{"formula": "K2AgCaCl5", "sg": "Cmc21", "xc": "r2SCAN+rVV10", "average electron effective mass [m_e]": 0.49}
{"formula": "C₁₄H₁₂CdN₄OS₂", "sg": "C2/c", "xc": "r2SCAN+rVV10", "average electron effective mass [m_e]": 2.40}
{"formula": "W₂EuCsO₈", "sg": "C2/c", "xc": "DFT-r2SCAN", "average electron effective mass [m_e]": 33.00}
{"formula": "monoclinic CoGeO₃", "xc": "r2SCAN+U", "average electron effective mass [m_e]": 0.36}
{"formula": "Y₅Lu₃O₁₂", "sg": "P1", "xc": "DFT-r2SCAN", "average electron effective mass [m_e]": 0.53}
{"formula": "NpZnBa₂S₅", "sg": "Cmc2₁", "xc": "r2SCAN+rVV10", "average electron effective mass [m_e]": 16.00}
{"formula": "HPOF₂", "sg": "Pbca", "xc": "r2SCAN+rVV10", "average electron effective mass [m_e]": 1.30}
{"formula": "C₁₂H₁₄N₆O", "sg": "Cc", "xc": "r2SCAN+rVV10", "average electron effective mass [m_e]": 8.20}